First-principles data

hydroxylated (101) face of α-cristobalite SiO2 with 4.9 OH nm⁻² present as single silanols, band of the Si-O stretch of O bonded to Hf and Si (mixed with the Hf-O stretch of O bonded to Hf and Si; one mode per cell) at the reacting site before the step Hf-O-H* + TiCl4 → Hf-O-TiCl3* + HCl (earlier: HfCl4 binds at O-H and loses Cl as HCl, then H2O replaces the grafted group's Cl with OH, releasing HCl (three times)), 1.6 nm² cell / PBEsol / avg. bond length (stretching bonds) 1.619 angstrom